gaseous Sr(OH), name: hydroxostrontium by ωB97M-V//ωB97X-D3(BJ) -> Sr 5s weight in the hole orbital created by vertical ionization 88 %, weight of the vertical-ionisation hole orbital outside the span of the occupied free-atom shells 11 %, RMS radius of the vertically ionized orbital 2.5 Å
outward diffusion of H at the ferromagnetic Co(0001) surface, H coverage 2.1 atoms/nm², from the most stable site at 2.15–4.3 Å depth to the most stable subsurface site up to 2.15 Å deep, tunneling neglected by BEEF-vdW + harmonic transition-state theory on rescaled rev-vdW-DF2 geometries and vibrations -> log10 k (k in s⁻¹) at 200 °C 5.7, log10 k (k in s⁻¹) at 300 °C 7.0, log10 k (k in s⁻¹) at 400 °C 7.9
clean Si(001)-(2×1) under +1.5% biaxial strain, reaction Al (second layer) + Si (top layer) → Al (top layer) + Si (second layer) (direct exchange between the top two layers; the two bonded atoms swap places directly, with no adatom or vacancy to help), periodic surface cell, 2.44 nm² by transition-state theory on HSE06-D3(BJ)//r2SCAN+rVV10 (remark: not checked against measurements; a bare dimer is flat rather than buckled in some state; its electronic state is in doubt; on this stretched face a flat dimer may be lower) -> log₁₀ of the first-order rate constant for barrier crossing at 400 °C, in s⁻¹ 0.0, log₁₀ of the first-order rate constant for barrier crossing at 600 °C, in s⁻¹ 3.2, log₁₀ of the first-order rate constant for barrier crossing at 800 °C, in s⁻¹ 5.2, log₁₀ of the first-order rate constant for barrier crossing at 1000 °C, in s⁻¹ 6.5
AlRu (Pm-3m, cubic), O_i–O_i defect pair, CsCl type structure, 108-site supercell, 3.73 Å apart, sharing no host neighbours, each O beside 2 Al and 3 Ru by r2SCAN meta-GGA (remark: not checked against measurements; the interaction reaches far, so further shells and periodic images may matter) -> E_bind (> 0 attractive, < 0 repulsive) -0.250 eV
amorphous In-Ga-Zn oxide (In:Ga:Zn = 5:1:6) by DD-PBE0 (remark: a learned potential made the glass) -> ε∞ 3.90
polar orthorhombic (Pca21) ZrO2 with Si on 6.25% of the cation sites, (111) film at 0% biaxial strain, one quasi-random Zr30Si2O64 cell by r2SCAN meta-GGA (remark: not checked against measurements) -> a lattice parameter 5.310 Å, b-axis lattice parameter 5.064 Å, cell length c 5.070 Å
an adlayer of Me-amd on Al-terminated θ-CuAl2(001), 1.83 nm² cell, Me-amd: N,N'-dimethylacetamidinate by r2SCAN+rVV10//rev-vdW-DF2 (remark: not checked against measurements; the surface itself rearranges; a forced packing, past saturation) -> mean formation energy per adsorbate at 4.4 per nm², referenced to CH4(g), NH3(g) and H2(g) 4.12 eV
amorphous SiO2 with 4.1 OH per nm², MoO2Cl2 adsorbed on a full inhibitor layer of tris(dimethylamino)(methyl)silane (bound by SiMe(NMe2)3 + H* → SiC5H15N2* + C2H7N; 1.4 per nm²), 1.45 nm² cell by r2SCAN+rVV10 (remark: not checked against measurements; one patch of a glass that a learned potential made; the slab has a lower form) -> energy change on adsorption of the intact molecule (negative if bound) -0.64 eV
CH3CH2CH2CH3 on the Ni/Si-terminated NiSi(010) surface (b < a < c setting) by rev-vdW-DF2 (remark: this method missed its lab check) -> adsorption energy E_ads (negative = bound) -0.40 eV, reaction energy of formation from gaseous CH4 and gaseous H2 1.56 eV
Zn2CaGe2 (I4/mmm, tetragonal), after r2SCAN structural relaxation by HSE06 hybrid DFT -> areal ballistic conductance for transport normal to the (001) plane 0.264 ×10¹⁵ S/m², areal ballistic conductance for transport normal to the (100) plane 0.304 ×10¹⁵ S/m², areal ballistic conductance for transport normal to the (110) plane 0.308 ×10¹⁵ S/m², areal ballistic conductance for transport normal to the (101) plane 0.303 ×10¹⁵ S/m², areal ballistic conductance for transport normal to the (111) plane 0.307 ×10¹⁵ S/m²
CoSi2(111) (bare, Si-Co-Si termination), Cl atom (bonded to Si and Co of the surface) of reacted Si2Cl6 (split into Cl5Si2 (on Co) and Cl (on Co and Si)), 0.91 nm⁻² coverage by r2SCAN+rVV10 (remark: other products may be lower) -> chlorine–silicon bond distance to the surface 2.17 Å, chlorine–cobalt bond distance to the surface 2.35 Å, height relative to the topmost heavy atom of the surface before adsorption 1.7 Å
C54-TiSi2(111) slab with one Mo atom substituted at the Ti site 1.0 Å below its Si-terminated surface, a < b < c setting by rev-vdW-DF2 (remark: this method missed its lab check on pure metals; the clean surface is partly reconstructed) -> substitution energy of Mo for Ti relative to bulk Mo and bulk Ti 0.37 eV, E_segr from a like site at 4.7 Å depth to this site (negative if exothermic) -0.02 eV
peroxide defect formed by hole self-trapping (charge state +2) in amorphous In-Ga-Zn-O (In:Ga:Zn = 1:3:2), on atoms within a few Å of an O site at the VBM, initially bonded to Zn (1.90 Å), Zn (1.91 Å) and In (2.06 Å), EF at the CBM, relative to the defect-free film by HSE06 hybrid DFT (remark: a learned potential made the glass; not checked against measurements, and a related check on crystals missed; one site in one model) -> E^f (q = +2) 4.49 eV
heavily Ge-doped GaN (P6₃mc) at a doping level of 9.2×10²⁰ cm⁻³ (2.08% of Ga replaced), neutral dopants in a periodic supercell, undoped r2SCAN lattice parameters, without SOC by LAK on r2SCAN geometries (remark: not checked against measurements) -> M_rms·V_cell for dopant scattering of electrons (q = 0.61 Å⁻¹, states 1.21 eV from Ec) 68 eV Å³
amorphous InGaZnO4 (cooled at 3 K/ps), O atom (bonded to 1 In and 2 Zn; 2.58 Å from the defect) at an O vacancy (charge 0; the missing O was bonded to 1 In, 1 Ga and 2 Zn; nearest metals Ga at 1.7 Å, Zn at 1.7 Å, In at 2.6 Å, Zn at 2.8 Å and Ga at 3.7 Å) by r2SCAN meta-GGA (remark: such values missed their lab check; a learned potential made the glass) -> ¹⁷O quadrupolar coupling constant C_Q 5.03 MHz, electric-field-gradient (EFG) asymmetry η 0.83
zincblende Si0.5Ge0.5, V_Si, an ordered alloy, charge +1, spin 1/2, about C3v symmetry, nucleus: Si with 4 Ge at 2.40 Å, 4.68 Å from the atom with the most spin, mean of 3 alike by PBEsol on HSE06 geometries (remark: sensitive to the k-mesh) -> atomic spin population (Voronoi partitioning) 0.002 electrons